Computed values

- La$_{2}$Mo$_{2}$O$_{9}$ in No. 1: HSE calculated electronic band gap 4.15 eV
- MgMoTeO$_{6}$ in No. 18: G0W0 with spin-orbit coupling calculated electronic band gap 4.98 eV
- Y$_{6}$ZrTe$_{7}$ in No. 148: HSE calculated electronic band gap 0.00 eV
- HfCo2Zn in Fm-3m: r²SCAN calculated electronic band gap 0.00 eV
- Ag$_{20}$Bi$_{3}$PdF$_{32}$ in No. 121: r²SCAN calculated electronic band gap 0.41 eV
- TbPtGa in Pnma: r²SCAN (remark: 4f levels left out) calculated electronic band gap 0.00 eV
- Ga$_{2}$Te$_{3}$ in No. 9: HSE calculated electronic band gap 1.35 eV [experiment: Ga2Te3 (F-43m): band gap = 1.1 eV (298 K)]
- La3AuMo6O24 in P1: r2SCANh calculated electronic band gap 2.85 eV
- Na$_{2}$CdSiSe$_{4}$ in No. 113: HSE calculated electronic band gap 2.62 eV
- FeSb$_{8}$(BF$_{4}$)$_{7}$F$_{36}$ in No. 6: HSE calculated electronic band gap 5.10 eV
- Hg$_{2}$Nb$_{2}$O$_{7}$ in No. 46: HSE calculated electronic band gap 2.08 eV [experiment: Hg2Nb2O7 (Fd-3m): band gap = 1.8 eV (n-type electrode)]
- Ba$_{2}$La$_{2}$Cu$_{2}$Ti$_{2}$O$_{11}$ in No. 123: HSE calculated electronic band gap 2.66 eV
- Y$_{4}$O$_{4}$TeF$_{2}$ in No. 166: r²SCAN calculated electronic band gap 1.24 eV
- Ba$_{2}$ZrSe$_{2}$S$_{2}$ in No. 62: HSE calculated electronic band gap 2.97 eV
- AgBi$_{2}$SbO$_{4}$(TeO$_{3}$)$_{2}$ in No. 2: HSE calculated electronic band gap 3.87 eV
- KAcO$_{2}$ in No. 166: r²SCAN calculated electronic band gap 3.72 eV
- Ag$_{2}$MgSiO$_{4}$ in No. 7: HSE calculated electronic band gap 2.46 eV
- LiScSe$_{2}$ in No. 166: HSE calculated electronic band gap 1.97 eV
- CsNaBa$_{4}$Ta$_{6}$O$_{20}$ in No. 99: HSE calculated electronic band gap 3.26 eV
- BaLaH$_{3}$O in No. 11: r2SCAN+rVV10 calculated electronic band gap 3.17 eV
- hexagonal GeSb$_{4}$Te$_{7}$ in No. 164: HSE calculated electronic band gap 0.55 eV [experiment: GeSb4Te7 (amorphous): optical gap = 0.5 eV (film, optical transmission)]
- MgScInS$_{4}$ in No. 74: HSE calculated electronic band gap 2.56 eV
- W$_{4}$NiSi$_{8}$P$_{16}$ in No. 160: r2SCAN+rVV10 calculated electronic band gap 0.71 eV
- Ba$_{4}$CuNiTi$_{2}$O$_{12}$ in No. 8: HSE calculated electronic band gap 1.70 eV
- CoAl$_{6}$ in No. 63: r²SCAN calculated electronic band gap 0.00 eV
- W$_{7}$Te$_{12}$S$_{14}$ in No. 143: r²SCAN calculated electronic band gap 0.87 eV
- Rh$_{2}$O$_{3}$ in No. 206: r²SCAN calculated electronic band gap 0.56 eV [experiment: Rh2O3 (Rh2O3-I, corundum, R-3c): optical gap = 1.22 eV (indirect, weak transition near 830 nm, reflectance)]
- ordered Mg$_{0.5}$Zn$_{0.5}$Te in No. 156: HSE calculated electronic band gap 1.88 eV
- Sn$_{2}$NbO$_{4}$ in No. 84: HSE calculated electronic band gap 1.74 eV
- NiRh$_{2}$O$_{6}$ in No. 136: r²SCAN calculated electronic band gap 0.00 eV
- Rb$_{2}$PbBr$_{4}$ in No. 61: HSE calculated electronic band gap 3.39 eV
- α-ZnP$_{2}$O$_{6}$ in No. 15: HSE calculated electronic band gap 7.03 eV